Calculated properties

Formula; Case; Functional; Remark; Enthalpy at 298 K relative to the separated reactants [kJ/mol]
product complex of the gas-phase protolysis NiCp2 + HBr → NiCpBr + CpH; triplet; ωB97M-V//ωB97X-D3(BJ); not checked against measurements; -42.0
post-reaction complex of the silylation Ta(CH3O)5 + SiH4 → Ta(CH3O)4(SiH3) + CH3OH in the gas phase; singlet; ωB97M-V//ωB97X-D3(BJ); not checked against measurements; 76.1
product complex of the gas-phase protolysis Cu(P(CH3)3)Cp + HCl → Cu(P(CH3)3)Cl + CpH; singlet; r2SCAN-D4//ωB97X-D3(BJ); not checked against measurements; -99.5
pre-reactive complex for the protonolysis reaction SiF4 + (CH3)3CNH2 → SiF3NHC(CH3)3 + HF in the gas phase; singlet; PBE0-D3(BJ)//ωB97X-D3(BJ); not checked against measurements; -42.8
reactant complex of the gas-phase oxidative addition WCp2 + N2H4 → W(NH2)2Cp2; triplet; PBE0-D3(BJ)//ωB97X-D3(BJ); "not checked against measurements; strong spin-orbit coupling is left out"; -16.0
product complex of the gas-phase protolysis Ni(CH2CHCH2)Cp + PH3 → Ni(PH2)Cp + CH3CHCH2; singlet; PBE0-D3(BJ)//ωB97X-D3(BJ); not checked against measurements; -57.5
product complex of the gas-phase abstraction Cu(iPr-amd) + O → Cu(CH3CH(CH3)NC(CH2)NCH(CH3)CH3) + OH; "triplet; iPr-amd: N,N'-diisopropylacetamidinate"; PBE0-D3(BJ)//ωB97X-D3(BJ); not checked against measurements; -326.8
reactant complex of the gas-phase reaction Ru(C2H5)Cp(CO)2 + Si(NH2)(OSiH3)3 → Ru(NHSi(OSiH3)3)Cp(CO)2 + C2H6; "singlet; second reactant: a molecular model of an amino group on oxide; surface modeled: silicon oxynitride"; PW6B95-D3(BJ)//ωB97X-D3(BJ); not checked against measurements; -31.4
encounter complex of Ta(CH3)3Cl2 and SiCl2 preceding the gas-phase insertion that yields Ta(SiCl2CH3)(CH3)2Cl2; singlet; PW6B95-D3(BJ)//ωB97X-D3(BJ); not checked against measurements; -20.5
reactant complex of the gas-phase oxidative addition Rh(C2H4)Cp + HBr → RhH(C2H4)CpBr; singlet; r2SCAN-D4//ωB97X-D3(BJ); not checked against measurements; -60.9
intermediate of the gas-phase ligand exchange Ta((CH3)3CN)(N(CH3)2)3 + SiH2Cl2 → TaH((CH3)3CN)(N(CH3)2)2 + SiHCl2N(CH3)2; singlet, with both the old and the new bonds, off the path; r2SCAN-D4//ωB97X-D3(BJ); not checked against measurements; -28.2
reactant complex of the gas-phase abstraction Sc(MeCp)3 + CH3 → Sc(cyclo[C(CH2)CHCHCHCH])(MeCp)2 + CH4; doublet; PW6B95-D3(BJ)//ωB97X-D3(BJ); not checked against measurements; -5.0
reactant complex of the gas-phase abstraction Rh(EtCp)(cod) + H → Rh(cyclo[CH2CH2CHCHCH2CHCHCH])(EtCp) + H2; "doublet; cod: 1,5-cyclooctadiene"; PBE0-D3(BJ)//ωB97X-D3(BJ); not checked against measurements; -1.0
the reactant complex of the gas-phase abstraction TiCpCl3 + SiCl3 → TiCpCl2 + SiCl4; doublet; r2SCAN-D4//ωB97X-D3(BJ); not checked against measurements; -17.4
the reactant complex of the gas-phase silylation Ru(Me-amd)2(CO)2 + SiH2Cl2 → Ru(Me-amd)(SiHCl2)(CO)2 + HMe-amd; "singlet; HMe-amd: N,N'-dimethylacetamidine, Me-amd: N,N'-dimethylacetamidinate"; r2SCAN-D4//ωB97X-D3(BJ); not checked against measurements; -12.0
reactant complex of the gas-phase protolysis Hf(N(CH3)2)4 + CH3CH(CH3)OH → Hf(CH3CH(CH3)O)(N(CH3)2)3 + HN(CH3)2; singlet; r2SCAN-D4//ωB97X-D3(BJ); not checked against measurements; -49.5
intermediate in the gas-phase ligand-exchange reaction WO2Cl2 + BBr3 → WO2BrCl + BBr2Cl; singlet, with both the old and the new bonds; PW6B95-D3(BJ)//ωB97X-D3(BJ); not checked against measurements; 24.7
reactant complex of the gas-phase ligand exchange Cu(hfac)(vtms) + BH3 → CuH(vtms) + BH2OC(CF3)(CHC(CF3)(O)); "singlet; hfac: hexafluoroacetylacetonate, vtms: vinyltrimethylsilane, SiC5H12"; PW6B95-D3(BJ)//ωB97X-D3(BJ); not checked against measurements; -50.6
product complex of the gas-phase protolysis Rh(CH2CHCHCH2)Cp + CH3CH2OH → Rh(CH2CHCHCH2)(CH3CH2O) + CpH; singlet; PW6B95-D3(BJ)//ωB97X-D3(BJ); not checked against measurements; 101.8
pre-reactive complex for the protonolysis reaction RuClF4 + HCl → RuCl2F3 + HF in the gas phase; quartet; r2SCAN-D4//ωB97X-D3(BJ); not checked against measurements; -57.8
reactant complex of the gas-phase abstraction WH2Cp2 + F → WHCp2 + HF; doublet; r2SCAN-D4//ωB97X-D3(BJ); "not checked against measurements; strong spin-orbit coupling is left out"; -274.5
an intermediate of the gas-phase ligand exchange NbH3Cp2 + AlCl3 → NbH3CpCl + AlCpCl2; singlet, with both the old and the new bonds; ωB97M-V//ωB97X-D3(BJ); not checked against measurements; 30.7
pre-reaction complex of the gas-phase ligand exchange InCl3 + Ga(CH3)3 → In(CH3)Cl2 + Ga(CH3)2Cl; singlet; PBE0-D3(BJ)//ωB97X-D3(BJ); not checked against measurements; -44.9
reactant complex of the gas-phase ligand exchange Zr(N(CH3)2)4 + Zn(C2H5)2 → Zr(N(CH3)2)3(C2H5) + Zn(N(CH3)2)(C2H5); singlet; PBE0-D3(BJ)//ωB97X-D3(BJ); not checked against measurements; -38.0
intermediate of the gas-phase reaction Ru(C2H5)Cp(CO)2 + Si(NH2)4 → Ru(C2H5)(NH2)(CO)2 + Si(NH2)3(cyclo[CHCHCHCHCH]); "singlet, with both the old and the new bonds; second reactant: a molecular model of an amino group; surface modeled: silicon nitride"; ωB97M-V//ωB97X-D3(BJ); not checked against measurements; 88.1